According to N12, SrGeF6 (Fm-3m) has a mean electronic dielectric constant ε<sub>∞</sub> of 1.773, a zero-frequency electronic refractive index (directional average) of 1.331 and a birefringence Δn (n<sub>e</sub> − n<sub>o</sub>) of 0.000.

At the PBEsol level, SrGa<sub>2</sub>S<sub>4</sub> (I422) shows a mean electronic dielectric constant ε<sub>∞</sub> of 5.528, a zero-frequency electronic refractive index (directional average) of 2.351 and a birefringence Δn (n<sub>e</sub> − n<sub>o</sub>) of 0.270.

According to GAM, Ca<sub>6</sub>S<sub>2</sub>OCl<sub>6</sub> (P-31m) has a mean electronic dielectric constant ε<sub>∞</sub> of 3.178, a zero-frequency electronic refractive index (directional average) of 1.783 and a birefringence Δn (n<sub>e</sub> − n<sub>o</sub>) of -0.113.

At the SG4 level, SrCu<sub>2</sub>SiS<sub>4</sub> (I-42m) shows a mean electronic dielectric constant ε<sub>∞</sub> of 7.081 and a zero-frequency electronic refractive index (directional average) of 2.661.